First-principles data

With r2SCAN meta-GGA, we obtain for an In atom (bonded to 5 O; 2.63 Å from the defect) at interstitial H (charge +1; as a hydroxyl; nearest metals In at 2.6 Å, In at 2.6 Å, Ga at 2.8 Å, Zn at 3.4 Å and In at 3.5 Å) in amorphous InGaZnO4 with a low mass density of 4.75 g cm⁻³ (remark: such values missed their lab check, which had only other elements; a learned potential made the glass; the sign means little, as η is near 1) a ¹¹⁵In quadrupole coupling C_Q (eQV_zz/h) of -144 MHz and a η (EFG) of 0.90.